Computed values

We ran r²SCAN with half a core hole on an O atom (neighbours Ga at 1.95 Å (which has 4 O), Zn at 1.95 Å (4 O), Zn at 1.96 Å (4 O), Zn at 2.02 Å (4 O)) in a-GaZnO (Ga:Zn = 1:5) (defect-free, quenched sample 3, 1 eV broadening, energy scale calibrated to ZnO's measured peak) (remark: not checked against measurements; a learned potential made the glass) and found that its O K-edge σ_abs at peak 1 of 2 is 1.01 Mb and its O K-edge XAS intensity at the top of peak 2 of 2 (as a cross section) is 1.33 Mb.
We ran r2SCAN on an O atom (neighbours Ga at 1.87 Å (which has 4 O), Ga at 1.90 Å (5 O), Ga at 1.92 Å (4 O); 2.57 Å from the defect) at interstitial H (charge -1; as H on metal; nearest metals Ga at 1.7 Å, Zn at 1.7 Å, Ga at 3.0 Å, Ga at 3.1 Å and Ga at 3.2 Å) in amorphous Ga-Zn oxide (Ga:Zn = 5:1) (remark: not checked against measurements; a learned potential made the glass; usually not the lowest form at this charge; includes a lasting rearrangement of the glass; without the cell's charged background, about 0.2 eV higher per unit of positive charge; with the core hole its sign may differ) and found that its initial-state O 1s core-level binding energy shift relative to the O average in the defect-free film is -0.04 eV and its initial-state O 1s core-level binding energy shift relative to the same atom in the defect-free structure is -0.48 eV.
We ran r²SCAN+rVV10 on a gain peak (mostly the Ge-H stretch of GeH bonded to two Ge) in the infrared difference spectrum (after less before, reacting groups only, field normal to the surface, 20 cm-1 line width) of the step GeH3* → GeH* + H2(g) (at two bonded surface atoms (Ge-GeH3 and Ge-H)) on otherwise H-passivated (110) surface of Si (1.3 nm² cell) (remark: not checked against measurements; the product may have lower forms) and found that its IR intensity gained per cell (single-line equivalent at equal height) is 1.3 km/mol.
When the vapor-phase ligand metathesis of ReF6 with AlH3 giving ReHF5 and AlH2F is calculated with r²SCAN-D4//ωB97X-D3(BJ) (remark: not checked against measurements; strong spin-orbit coupling is left out), the transition-state enthalpy (298 K, doublet, step 1 of 2) relative to infinitely separated reactants is -19.3 kJ mol⁻¹.
We ran r²SCAN + T-matrix on interstitial copper in cubic carbon [Fd-3m, cubic] (neutral, 1 unpaired electron) (remark: not checked against measurements; leaves out scattering by the defect's spin or reorientation; rough, as its electronic state depends on the k-points; rough, as an atom is too loosely held to be harmonic; the force constants are rough) and found that its f_res,min from the phonon scattering phase shifts, sharp or broad resonance is 0.79 THz.
We ran r²SCAN on HSE06 geometries on the silicon vacancy neighboring phosphorus incorporated on the silicon sublattice in tetragonal hafnium silicate [I4_1/amd, tetragonal] (charge 0, spin 1/2, about C1 symmetry, nucleus: O with 2 Hf at 1.94 to 1.97 Å, 2.5 Å from the atom with the most spin) (remark: in a test radical the isotropic part was over 25% off the all-electron value) and found that its isotropic hyperfine parameter a for ¹⁷O is -22.2 MHz and its ¹⁷O anisotropic HFCC A_aniso (A∥ = A_iso + 2A_aniso) is -6.80 MHz.
When a C atom (bonded to 3 H and C; one of 8 alike) of intact adsorbed Hf(OiPr)4 on a-SiO2 with OH coverage of 4.1 nm⁻² (coverage 0.34 per nm²) is calculated with HSE06 ΔSCF on r²SCAN+rVV10 geometries (remark: its lab check passed, but had no case like this; one small patch, and a learned potential made the glass; the surface is metastable, as it has a lower form; at best metastable, as a reacted form is lower), the C 1s core-level binding energy (CLBE, from the surface's pre-adsorption vacuum level, aligned to one measured peak) is 289.98 eV.
When the etch step (*N)(*O)2Si(OH) + H2O(g) + H2O(g) → (*N)(*O)Si(OH)2 + *OH + H2O(g) (H2O breaking the Si-O back bond, with a second H2O as the proton's relay) on amorphous Si2N2O surface with 1.7 NH2/nm², 3.4 OH/nm² and 3.4 NH/nm² (at the Si that starts bonded to O at 1.62, O at 1.63, O at 1.63 and N at 1.71 Å, whose 1.63 Å bond breaks, 1.18 nm² cell) is calculated with transition-state theory on rev-vdW-DF2//r²SCAN+rVV10 (remark: r2SCAN+rVV10 missed its lab check on barriers; its edge-sharing tetrahedra may be unusually reactive; one patch of a glass that a learned potential made; one site of one small amorphous model; the products lie above the transition state; the surface is metastable, as it has a lower form), the log10 of the rate constant in s⁻¹ for reaction from the adsorbed state at 25 °C is -6.8, the log10 of the rate constant in s⁻¹ for reaction from the adsorbed state at 250 °C is 0.8 and the log10 of the rate constant in s⁻¹ for reaction from the adsorbed state at 600 °C is 4.8.
When one Nb atom on suspended single-layer 1T-HfSe2 with a closest-spaced pair of V_Se, one per face (where it lands, in a periodic sheet of 46 atoms) is calculated with r²SCAN+rVV10 (remark: the spin state depends on the k-mesh), the E_HOMO vs. vacuum level on the side with the atom is -4.72 eV and the LUMO level, with the atom-side vacuum level as zero is -4.57 eV.
When polar o-Hf0.5Zr0.5O2 co-doped on the cation sublattice with Ba (6.25%) and W (6.25%) (stress-free, one quasi-random Hf14Zr14Ba2W2O64 cell, single domain, axis 1 the long one and 3 along the polarization as counted from fluorite) is calculated with r²SCAN+rVV10, the clamped-ion piezoelectric coefficient e33 is 0.59 C/m2, the e33 − e33^(0), with e33^(0) the clamped-ion term is -2.93 C/m2 and the C33 at fixed internal atomic coordinates is 428 GPa.
We ran G0W0@ωB97X-D3(BJ)//ωB97X-D3(BJ) on gaseous LiCl (name: lithium chloride) (remark: not checked against measurements) and found that its vertical ionization energy from occupied level 2 (counted from the HOMO, degenerate levels as one) is 10.7 eV and its vertical ionization energy from occupied level 3 (counted from the HOMO, degenerate levels as one) is 22.7 eV.
We ran optB88-vdW//rev-vdW-DF2 on the reaction Rh(hfac)(CO)2* + O* → Rh(CF3C(O)CC(CF3)O)(CO)2* + OH* on Rh(211) precovered with 5.6 O per nm² (1.78 nm² cell, hfac: hexafluoroacetylacetonate) (remark: the same calculation in rev-vdW-DF2 missed its lab check on clean surfaces' barriers; it binds differently on the clean surface; the clean surface's cell may differ in width) and found that its change in apparent activation energy relative to the clean surface, both measured from the gas phase is 2.47 eV.
When Sn_3 cluster on β-Si3N4(10-10) with 4.5 NH2 and 4.5 NH groups per nm² (lowest form found, unreacted with the surface) is calculated with PBEsol (remark: the same calculation in r2SCAN+rVV10 missed its lab check; may include a change of the surface itself), the −E_form per atom of the adsorbed cluster, relative to isolated adatoms (positive = stable) is 1.05 eV and the reaction energy for cluster(N) → cluster(N−1) + isolated adatom, all adsorbed is 1.40 eV.
We ran r²SCAN+rVV10 on the band of the antisymmetric Al-O stretch of O bonded to three Al and Hf (mixed with the Al-O stretch of O bonded to three Al and Hf; Hf-O stretch of O bonded to three Al and Hf; the lower in wavenumber of 2 such; one mode per cell) at the reacting site before the step HfCl3* → HfCl2* + Cl* (earlier: HfCl4 dissociates at its bond to Cl) on bare α-Al2O3(0001) (1.4 nm² cell) (remark: such values missed their lab check in r2SCAN+rVV10; other bonds also changed, which the equation doesn't show) and found that its wave number (harmonic) is 761 cm-1.
When the zinc vacancy neighboring sulfur incorporated on the oxygen sublattice in zincite (zinc oxide) (charge -1, spin 1/2, about Cs symmetry, nucleus: O with 3 Zn at 1.90 Å, 2.99 Å from the atom with the most spin) is calculated with r²SCAN on HSE06 geometries (remark: this charge is never the stable one; in a test radical the isotropic part was over 25% off the all-electron value), the isotropic hyperfine parameter a for ¹⁷O is -22.8 MHz and the ¹⁷O anisotropic HFCC A_aniso (A∥ = A_iso + 2A_aniso) is -17.8 MHz.
We ran HSE06 on r²SCAN geometries on a Ga atom (bonded to 5 O at 1.89 to 2.13 Å) in amorphous In-Ga oxide (In:Ga = 1:2) (defect-free, quenched sample 5) (remark: such values missed their lab check; a learned potential made the glass) and found that its NQCC C_Q for Ga-71 is -14.2 MHz.
We ran PBEsol on AlN (wurtzite), Zn content 16.7% and Ti content 16.7% of cation sites ((0001) film at +3% biaxial strain, one quasi-random Al32Zn8Ti8N48 cell, uniform polarization reversal through the layered hexagonal structure) (remark: the same calculation in r2SCAN+rVV10 missed its lab check; real films switch at far lower fields) and found that its homogeneous-switching coercive field from the path's steepest slope, forward is 12.8 MV/cm and its backward-switching intrinsic Ec, from the steepest gradient of the energy–polarization path is 12.4 MV/cm.
When chromium diffusion via vacancies in cubic RuTi [Pm-3m, cubic] (on Ru's site, paired with a vacancy of Ru) is calculated with PBEsol on r²SCAN geometries (remark: the same calculation in r2SCAN missed its lab check; an upper bound), the extrinsic diffusion activation energy (fixed vacancy concentration) is 4.24 eV.
We ran r2SCAN on an O atom (bonded to 2 Ga and 1 Zn; 3.24 Å from the defect) at interstitial H (charge +1; as a hydroxyl; nearest metals Ga at 2.4 Å, Zn at 2.5 Å, Zn at 2.6 Å, Ga at 2.8 Å and Ga at 3.1 Å) in amorphous Ga-Zn oxide (Ga:Zn = 2:1) (remark: not checked against measurements; a learned potential made the glass; without the cell's charged background, about 0.2 eV higher per unit of positive charge; with the core hole its sign may differ) and found that its initial-state O 1s core-level binding energy shift relative to the O average in the defect-free film is 0.37 eV and its initial-state O 1s core-level binding energy shift relative to the same atom in the defect-free structure is 0.25 eV.
We ran r²SCAN ΔSCF on r²SCAN+rVV10 geometries on a C atom (in C2H5Ga; bonded to 3 H and C) of reacted GaEt3 (split into C2H5Ga (on Pt) and 2 × C2H5 (on Pt)) on bare (111)-oriented platinum surface (coverage 0.94 per nm²) (remark: its lab check passed, but had no case like this; other products may be lower; a charge-transfer final state, so the main line may lie higher) and found that its BE(C 1s) relative to the Fermi edge with single-line experimental calibration is 284.48 eV.
We ran HSE06 on r²SCAN geometries on an O atom (bonded to 2 In and 2 Ga; 3.94 Å from the defect) at an O vacancy (charge +2; the missing O was bonded to 3 Ga; nearest metals Ga at 2.1 Å, Ga at 2.3 Å, Ga at 2.7 Å, Ga at 2.7 Å and Ga at 3.8 Å) in a-InGaO (In:Ga = 1:5) (remark: such values missed their lab check; a learned potential made the glass) and found that its C_Q(¹⁷O) is 2.77 MHz.
We ran r²SCAN+rVV10 on gold cluster (n = 6) on a monolayer MoTe2 support (lowest form found, unreacted with the surface) (remark: this method missed its lab check; the program warned about an electronic state; the flat form isn't level) and found that its reaction energy for cluster(N) → cluster(N−1) + isolated adatom, all adsorbed is 1.96 eV.
We ran r2SCAN on interstitial nitrogen in monoclinic zirconium dioxide [P2_1/c, monoclinic] (net spin 1 μB at charge 0 and 0 μB at charge -1, in a metastable form at charge 0) (remark: one charge is never the lowest (negative U); such barriers missed their lab check, and real ones can be far lower) and found that its classical e⁻ capture barrier (CCD curve crossing, q_initial = 0) is 0.26 eV and its Marcus barrier for conduction-band electron capture by the 0 charge state is 0.19 eV.
We ran HSE06 on r²SCAN geometries on InAlP2 (P-4m2) with S on 3.12% of the P sites (6.8×10²⁰ cm⁻³) (ordered alloy, periodic array of neutral dopants, at the undoped r2SCAN lattice, no spin-orbit coupling) (remark: not checked against measurements) and found that its EF − EC (rigid-band approximation, undoped host at the same electron concentration) is 0.297 eV and its rigid-band density of states at the Fermi level of the undoped host at the same electron concentration is 4.6e+21 per eV per cm³.